[HSE06 on r2SCAN+rVV10 geometries] unsupported 6-cation-layer (100) slab cleaved from ferroelectric o-HfO2 (Pca21), polar axis c, at -1.5% biaxial strain, bare (remark: this method missed its lab check; the k-mesh can miss a band edge): ionisation potential from the bulk valence band maximum averaged over the two faces = 8.90 eV
[r2SCAN+rVV10] substrate-free ZrO2 film 6 cation layers thick, cut parallel to the (001) plane of the monoclinic P21/c crystal, with 1 × (O replaced by 2 Cl) on each face per 27 Å² cell (remark: the same calculation in HSE06 missed its lab check; the k-mesh can miss a band edge): ionisation potential from the bulk valence band maximum averaged over the two faces = 8.40 eV